| Compound | Space group | System | Functional | Result |
|---|---|---|---|---|
| trigonal Au4Ca3In2Zn2 | P-3m1 | point defect In_Au^{0} (3-fold site), relative to the pure elements, supercell of 33 atoms | SevenNet-0 (machine-learned potential) | defect formation energy 0.68 eV |
| Y6NiBr10 | P-1 | (010) surface, 8.1 Å film | DFT-PBEsol | electron affinity 3.44 eV |
| tetragonal AuCo2Zr2 | P4/mbm | (100) face, 3.4 Å thin film | DFT (LDA) | density of states within about 0.2 eV of the Fermi level 1.161 states/eV per atom; spin polarisation near the Fermi level -23.72 %; largest spin moment on one atom 0.609 μB |
| tetragonal Al4IrPt3Y2 | P-4m2 | point defect V_Al^{0} (site 2 of 3), relative to the pure elements, supercell of 40 atoms | DFT-PBEsol | defect formation energy 2.43 eV |